First-principles data

compound; symmetry; case; method; remark; surface energy σ [J/m²]; observed
Na3Li3Cl4I2; P2/m; (110) surface, 3.5 Å film; DFT-PBEsol; -; 0.32; -
hexagonal Pd2Si; -; (10-10)-oriented surface, film 11.1 angstroms in thickness; PET-OMat-S (machine-learned potential); -; 1.36; -
BiPd; P63/mmc; (10-10)-oriented surface, film 11.1 angstroms in thickness; DFT-PBE; doubtful: it includes the strain energy of another functional's geometry; 0.67; -
HfNbAlC; P-3m1; (10-10)-oriented surface, film 8.3 angstroms in thickness; DFT-PBE; -; 2.53; -
Zr2SiGe; P21/m; (010)-oriented surface, film 7.7 angstroms in thickness; DFT-r2SCAN; doubtful: it includes the strain energy of another functional's geometry; 1.71; -
HfVO4; P-421m; (100)-oriented surface, film 4.7 angstroms in thickness; WC; doubtful: it includes the strain energy of another functional's geometry; 1.14; -
InAlO3; R3m; (11-20)-oriented surface, film 6.5 angstroms in thickness; DFT-PBEsol; -; 1.36; -
NaBiS2; R-3m; (11-20)-oriented surface, film 16.1 angstroms in thickness; revPBE+D3(BJ); doubtful: it includes the strain energy of another functional's geometry; 0.85; -
δ-ZnCl2; -; (100)-oriented surface, film 9.6 angstroms in thickness; TPSS; doubtful: it includes the strain energy of another functional's geometry; 0.21; -
Fe2Co; Fmmm; (100)-oriented surface, film 5.6 angstroms in thickness; DFT-PBEsol; -; 2.92; -
W2SiGe3; Amm2; (010)-oriented surface, film 7.0 angstroms in thickness; PET-MAD-S 1.6 (machine-learned potential); -; 1.68; -
HfZr; P-6m2; (11-20)-oriented surface, film 6.3 angstroms in thickness; WC; doubtful: it includes the strain energy of another functional's geometry; 1.91; -
Nb3CN2; P-6m2; (11-20)-oriented surface, film 4.5 angstroms in thickness; DFT-PBE; -; 2.77; -
LiFeP; P4/nmm; (100)-oriented surface, film 7.4 angstroms in thickness; DFT-PBE; doubtful; 1.64; -
PtPd2; I4/mmm; (001) surface, 11.9 Å film; DFT-PBE; -; 1.57; -
InBi; P4/nmm; (100)-oriented surface, film 9.7 angstroms in thickness; PET-OMAD-S (machine-learned potential); -; 0.44; -
ScNb; P-6m2; (11-20)-oriented surface, film 4.6 angstroms in thickness; MACE-MPA-0 (machine-learned potential); -; 1.27; -
corundum-type Ti2O3; -; (0001)-oriented surface, film 9.3 angstroms in thickness; CHGNet 0.3.0 (machine-learned potential); -; 0.75; -
Al2PAs; R3m; (11-20)-oriented surface, film 17.9 angstroms in thickness; DFT-PBEsol; doubtful: it includes the strain energy of another functional's geometry; 0.88; -
TiN; -; (001)-oriented surface, film 6.3 angstroms in thickness; DFT (LDA); -; 1.75; -
MoRuSi; F-43m; (110) surface, 6.1 Å film; DFT (LDA); doubtful: it includes the strain energy of another functional's geometry; 2.90; -
RhPd2; P-3m1; (0001) surface, 6.7 Å film; DFT-PBEsol; -; 1.70; -
ZrCuSiAs; P4/nmm; (100)-oriented surface, film 3.6 angstroms in thickness; PET-OMat-S (machine-learned potential); -; 1.34; -
Al2O3; R3m; (11-20)-oriented surface, film 4.5 angstroms in thickness; DFT-r2SCAN; -; 1.67; Al2O3 (phase not stated): mean surface energy 0.9 J/m²